First-principles data

Task: estimate the transition-state theory on r2SCAN+rVV10 result for one He atom in borophosphosilicate glass with three B and two P to 14 Si (modelled as Si28B6P4O75) (at one cell's bottleneck, in a ring of 4 Si, 1 B, 2 P and 7 O atoms, centred 2.03 Å from the nearest atom of the undisturbed glass, closest contact He to O 2.33 Å) (remark: not checked against measurements; the glass is a bond-switching model; uncertain by an order of magnitude or more; a real film may be far more permeable).
Answer: log10 P at 25 °C for that cell (dilute-gas permeability P in mol/(m·s·Pa)) -19.5, log10 P at 200 °C for that cell (dilute-gas permeability P in mol/(m·s·Pa)) -17.2, log10 P at 400 °C for that cell (dilute-gas permeability P in mol/(m·s·Pa)) -16.0 and log10 P at 900 °C for that cell (dilute-gas permeability P in mol/(m·s·Pa)) -14.8

Task: estimate the DD-PBE0 on HSE06 geometries result for a single vacancy neighboring an O interstitial in diamond-cubic Ge in Fd-3m (at the measured lattice, charge -1, spin 1/2, about Cs symmetry, nucleus: Ge with 4 Ge at 2.47 to 2.55 Å, 2.55 Å from the atom with the most spin) (remark: probably depends on the cell's size; sensitive to the k-mesh).
Answer: ∫(ρ↑ − ρ↓) dV over the atom's Voronoi cell 0.043 electrons

Task: estimate the scalar-relativistic Hartree-Fock result for the Xe–Bi pair (neutral atoms, isolated) (lowest-lying state found, classical elastic scattering, repulsive part of the interaction, vs. relative kinetic energy) (remark: not checked against measurements).
Answer: transport cross section at 100 eV 6.76 Å², transport cross section at 300 eV 4.25 Å², transport cross section at 1000 eV 2.44 Å² and transport cross section at 3000 eV 1.34 Å²

Q: What does hybrid DFT (HSE06) give for substitutional Ge on the N site in β-Si<sub>3</sub>N<sub>4</sub> (charge -2, spin 1/2, on the N site with 3 Si at a mean 1.74 Å, about Cs symmetry, nucleus: Si with 4 N at 1.67 to 1.74 Å, 3.05 Å from the atom with the most spin, mean of 2 alike) (remark: this charge is never the stable one)?
A: The ∫(ρ↑ − ρ↓) dV over the atom's Voronoi cell is 0.032 electrons, the l = 0 projected spin population in the atom's PAW sphere is 0.012 electrons, the p-orbital spin population in the atom's PAW sphere is 0.016 electrons and the d contribution to the site's PAW-sphere spin magnetisation is 0.003 electrons.

Q: What does HSE06 ΔSCF on r2SCAN+rVV10 geometries give for a Cl atom (in BCl2; bonded to B; one of 2 alike) of reacted BCl3 (split into BCl2 (on Si) and Cl (on Si)) on bare Si(100), with buckled dimers (p(2×2)) (coverage 0.85 per nm²) (remark: not checked against measurements; other products may be lower)?
A: The Cl 2p3/2 binding energy shift relative to Cl bonded to B in gas-phase BCl<sub>3</sub> is -1.85 eV.

Task: estimate the DFT-PBEsol result for polar orthorhombic (Pca21) ZrO2 with Y on 12.5% of the cation sites and Ta on 12.5% of the cation sites (stress-free, one quasi-random Zr24Y4Ta4O64 cell, uniform polarization reversal with the polar and spacer layers swapping roles) (remark: not checked against measurements).
Answer: energy of the switched state referenced to the as-built state, dopants staying on the same sites -5.9 meV per formula unit and spontaneous polarisation along c, taken as half the switched charge 53.0 μC/cm2

Q: What does r2SCAN-D4//ωB97X-D3(BJ) give for the gas-phase dissociative electron attachment e⁻ + MoH(CO)2 → Mo(CO)2 + H⁻ (remark: not checked against measurements; a ground state's spin is unsure)?
A: The reaction threshold energy from thermochemistry at 0 K is 2.10 eV.

Task: estimate the r2SCAN+rVV10 result for an Al interstitial in h-BN in P6<sub>3</sub>/mmc.
Answer: nearest-neighbor Al-N distance (charge state +3) 2.08 Å, nearest-neighbor Al-N distance (charge state 0) 2.15 Å and nearest-neighbor Al-B distance (charge state -1) 2.03 Å

Q: What does DFT (r2SCAN) give for Si<sub>3</sub>Ge (P-4m2) doped with bismuth to 7.5×10²⁰ cm⁻³ (6.25% of the germanium sites) (ordered-alloy model, periodic arrangement of neutral dopant atoms, cell size and shape as in the undoped r2SCAN bulk) (remark: not checked against measurements; rough, as the carriers share unlike valleys)?
A: The average linear lattice expansion if the cell were free to relax is 0.300 %, the fractional change in the c lattice constant if the supercell were relaxed is 0.424 %, the relative linear expansion perpendicular to c expected on cell optimization is 0.238 %, the fractional lattice constant change divided by dopant number density is 3.99 Å^3 and the calculated bandgap variation arising from impurity-induced lattice strain alone is 0.011 eV.

Q: What does PBEsol + Boltzmann transport with a constant mean free path give for NiH in Fm-3m (geometry optimized at the r²SCAN level) (remark: the same calculation in r2SCAN missed its lab check)?
A: The ordinary Hall coefficient for ω<sub>cτ</sub> ≪ 1 at 295 K (R<sub>H</sub> < 0 for electrons) is -0.246 ×10⁻¹⁰ m³/C.

Task: estimate the scalar-relativistic r2SCAN result for the O–Ir pair (neutral atoms, isolated) (positive sign corresponds to δ+ on Ir, lowest electronic state obtained).
Answer: electric dipole moment at an internuclear distance of 1.1 Å -2.11 D, electric dipole moment at an internuclear distance of 1.2 Å -1.21 D, electric dipole moment at an internuclear distance of 1.3 Å -0.32 D, electric dipole moment at an internuclear distance of 1.4 Å 0.46 D and electric dipole moment at an internuclear distance of 1.5 Å 1.14 D

Q: What does rev-vdW-DF2 give for a bilayer of α-In2Se3-type Ga2S3 (fourfold side down) midway between AbBcA BcCaB and AbBcA CaAbC stacking (sites labeled bottom to top, uppercase for anions and lowercase for cations) (remark: not checked against measurements)?
A: The electrostatic potential offset between vacuum plateaus (top minus bottom) is -2755.4 mV.

Task: estimate the transition-state theory on r2SCAN+rVV10 result for the reaction HfCp(NMe2)3 → C11H22HfN3* + H* (by C-H scission; HfCp(NMe2)3 = (cyclopentadienyl)tris(dimethylamido)hafnium) at a full inhibitor layer of butylamine (bound by BuNH2 → C4H10N* + ½ H2; 6.1 per nm²), less one molecule per cell, on bare W(110) (1.48 nm² cell, gas at 10 Pa) (remark: not checked against measurements; from a constrained structure, not a true saddle; the inhibitors move aside, over an unknown barrier; with estimated vibrations).
Answer: activation energy of the reaction from the adsorbed state, from the local Arrhenius slope at 250 °C 5.32 eV, base-10 logarithm of the Arrhenius A factor for reaction from the adsorbed precursor state in s⁻¹ at 250 °C 8.2, log10 of the forward rate constant from the adsorbed state (s⁻¹) at 250 °C -43.0 and log10 of the reaction probability at 250 °C -56.1

Task: estimate the r2SCAN-D4//ωB97X-D3(BJ) result for the gas-phase dissociative electron attachment e⁻ + MeCH=NH → CH2CHNH⁻ + H (parent molecule: ethanimine) (remark: not checked against measurements).
Answer: reaction threshold energy from thermochemistry at 0 K 2.59 eV

Task: estimate the DFT (r2SCAN) result for an O vacancy holding one H in amorphous In-Ga-Zn oxide (In:Ga:Zn = 4:2:3) (charge -1, with H bonded to Ga at 1.52 Å, and 2.15 Å from the nearest O) (remark: a learned potential made the glass; this method's wavenumbers just missed their lab check).
Answer: maximum harmonic vibrational wavenumber of H 2148 cm⁻¹ and Bader charge on H -0.42 e

Q: What does ωB97X-D3(BJ) give for gaseous GeMe3(CH2Ph) (name: (benzyl)trimethylgermane)?
A: The minimum Ge–C distance between central atom and ligand is 1.951 Å, the max. central atom-ligand distance d(Ge-C) is 1.971 Å, the minimum C-Ge-C angle is 109 ° and the largest carbon–germanium–carbon bond angle is 110 °.

Task: estimate the ωB97M-V/SMD//B3LYP-D4 result for the aqueous cleavage of the Si-Si bond of SiH2-SiH2 in the ring SiH2(SiH2)3 (a cluster model of amorphous silicon) by water (direct mechanism in pure water, no adduct, 3 extra explicit H2O) (remark: this method missed its lab check).
Answer: relative Gibbs energy of the pre-reactive complex (25 °C, separated reactants as zero) 20.6 kJ/mol, Gibbs free energy of TS1 (Si–O formation, Si–Si cleavage and H transfer) relative to the separated reactants at 25 °C 89.1 kJ/mol, relative Gibbs energy ΔG of the intermediate (bond cleaved, incoming group bound to the central atom, 25 °C, separated reactants as zero) 60.6 kJ/mol, free energy at 25 °C of the second activated complex (2 hydrogen transfers) relative to the sum of the individual reactant free energies 61.6 kJ/mol and free energy of the product complex with respect to the isolated reactants at 25 °C -93.3 kJ/mol

Q: What does hybrid DFT (HSE06) give for substitutional Pd on the Ga site in cubic GaAs (atoms exchanged with reservoirs of the pure elements) (remark: a lower state may be missing; a hybrid suits this metal reservoir poorly; not checked against measurements)?
A: The ΔH<sub>f</sub> (E<sub>F</sub> = E<sub>VBM</sub> + E<sub>g</sub>/2) is 1.69 eV, the ground-state defect charge for E<sub>F</sub> − E<sub>V</sub> = E<sub>g</sub>/2 is -1 e, the defect formation energy of the 0 charge state for E<sub>F</sub> at the valence band edge is 1.77 eV and the defect formation energy of the -1 charge state for E<sub>F</sub> at the valence band edge is 2.37 eV.

Task: estimate the harmonic transition-state theory on RPBE//rev-vdW-DF2 result for SiClOC(CH<sub>3</sub>)(CHC(CH<sub>3</sub>)(O))(a) fragmentation to acac(a) + SiCl(a) on (011)-oriented, Si-terminated RhSi (MnP type, axes chosen so that b < a < c) (acac: acetylacetonate).
Answer: 200 °C forward rate constant, log10(k/s⁻¹) 3.2, 300 °C forward rate constant, log10(k/s⁻¹) 5.3, 400 °C forward rate constant, log10(k/s⁻¹) 6.7 and common logarithm of the rate constant of the back reaction in s⁻¹ per site, at 300 °C and unit coverages 12.7

Task: estimate the r2SCAN+rVV10 result for H<sub>2</sub>O on rutile TiO<sub>2</sub>(110) with a fluorinated surface of 5.2 terminal and 5.2 bridging F per nm² (0.87 intact molecules per nm²) (remark: the surface is metastable, as it has a lower form).
Answer: Q<sub>Bader</sub>(adsorbate), net 0.13 e and adsorption-induced change in vacuum level, ΔE<sub>vac</sub> -0.42 eV

Q: What does transition-state theory on ωB97M(2)//PBE0-D3(BJ) give for the gas-phase reaction In(NMe2)3 → InH(NMe2)2 + MeN=CH2 (remark: not checked against measurements)?
A: The log10[k∞(200 °C)/s⁻¹] is -5.2, the log10[k∞(300 °C)/s⁻¹] is -2.0 and the log10[k∞(400 °C)/s⁻¹] is 0.4.

Task: estimate the scalar-relativistic r2SCAN result for an isolated pair of neutral Kr and Hf atoms (lowest electronic state found).
Answer: ε<sub>HOMO</sub>(R = 0.35 Å) -2.89 eV, ε<sub>HOMO</sub>(R = 0.4 Å) -2.80 eV, ε<sub>HOMO</sub>(R = 0.45 Å) -3.09 eV, ε<sub>HOMO</sub>(R = 0.5 Å) -3.20 eV, ε<sub>HOMO</sub>(R = 0.6 Å) -3.71 eV and ε<sub>HOMO</sub>(R = 0.7 Å) -3.76 eV

Task: estimate the rev-vdW-DF2 result for the reaction NH3* → NH2* + H* on Si-terminated ZrSi2(021) (axes c < a < b) (remark: not checked against measurements).
Answer: ΔE of reaction with adsorbates at infinite separation -1.08 eV

Task: estimate the ωB97M-V/SMD//B3LYP-D4 result for the aqueous cleavage of the Si-O bond of Si(CH3)3-OSi(OH)3 (a cluster model of a silylated oxide or low-k film) by water (helped by H2SO4) (3 further explicit waters, etchant at 1 mol/L, its parts already together, direct path with no adduct) (remark: this method missed its lab check).
Answer: gas-phase electronic energy component of the Gibbs free energy of activation at 25 °C -32.5 kJ/mol, continuum solvation component of the Gibbs free energy barrier at 25 °C 53.8 kJ/mol, contribution of the zero-point energy change to the free energy of activation at 25 °C 7.2 kJ/mol, thermal enthalpy term ΔH‡_therm of the Gibbs energy of activation at 25 °C 1.6 kJ/mol and entropic contribution (−TΔS‡) to the Gibbs free energy of activation at 25 °C 52.7 kJ/mol